DFT results

formula & symmetry & system & method & unit cell dimension a [Å] & lattice constant c [Å] & ρ$_{calc}$ [g/cc] & mean nearest-neighbor separation [Å] & shortest Mo nearest-neighbour distance [Å] & maximum first-shell bond length around molybdenum [Å] \\
\hline
MoSTe$_{3}$W & P3m1 & [1$\bar{1}$00] axis strained uniaxially by -1% & rVV10 & 3.468 & 13.84 & 7.952 & 2.656 & 2.737 & 2.750 \\